La3AuCu2 in #123 by HSE -> frequency of the lowest Γ-point optical mode (negative values denote imaginary frequencies) 41.66 1/cm
Nb4Pt in #69, using the Nb4Ni cell parameters by PET-OMat-S (machine-learned potential) -> frequency of the lowest Γ-point optical mode (negative values denote imaginary frequencies) 47.16 1/cm
La2Fe2Al2C in #12 by GGA-PBEsol -> frequency of the lowest Γ-point optical mode (negative values denote imaginary frequencies) 102.3 1/cm
Ba3La4O9 in #148 by GGA-PBEsol -> frequency of the lowest Γ-point optical mode (negative values denote imaginary frequencies) -189.2 1/cm, mean electronic dielectric constant ε_∞ 4.412, static refractive index n(0) averaged over directions 2.101, signed birefringence (n_ε − n_ω) 0.025
InAl2Sn in #225 by HSE -> frequency of the lowest Γ-point optical mode (negative values denote imaginary frequencies) 88.06 1/cm
SrNiTeO6 in #149 by r²SCAN -> frequency of the lowest Γ-point optical mode (negative values denote imaginary frequencies) 125.3 1/cm, mean electronic dielectric constant ε_∞ 4.741, static refractive index n(0) averaged over directions 2.177
KAsF6 in #148, uniaxial strain ∥ [0001]: +1.5% by GGA-PBEsol -> frequency of the lowest Γ-point optical mode (negative values denote imaginary frequencies) 24.55 1/cm, mean electronic dielectric constant ε_∞ 1.987, static refractive index n(0) averaged over directions 1.410, signed birefringence (n_ε − n_ω) 0.013
AgZn2Ga in #160 by HISS -> frequency of the lowest Γ-point optical mode (negative values denote imaginary frequencies) 61.06 1/cm